Calculated properties

α-cristobalite SiO2(101) with 2.4 OSiMe3 and 2.4 OH per nm², etch step (*O)Si(CH3)3 + HF(g) + MeOH(g) → (*O)SiF(CH3)2 + CH3OH(g) + CH4(g) (HF replacing CH3, with MeOH as the proton's relay), 1.63 nm² cell; r²SCAN+rVV10; Bader charge of the reacting Si at the TS: 3.08 e; Bader charge of the reacting C at the TS: -0.71 e; Bader charge of the reacting F at the TS: -0.87 e; Bader charge of the reacting O at the TS: -1.15 e
β-Si3N4(0001) surface with OH and NH densities of 6.0 and 6.0 nm⁻², respectively, reaction OH* + aniline → NHPh* + H2O, 1.50 nm² periodic slab model; r²SCAN+rVV10 (remark: the slab has a lower form); net Bader charge of the reacting Si atom at the TS: 3.14 e; net Bader charge of the reacting O atom at the TS: -1.27 e; net Bader charge of the reacting N atom at the TS: -1.37 e; net Bader charge of the reacting H atom at the TS: 0.54 e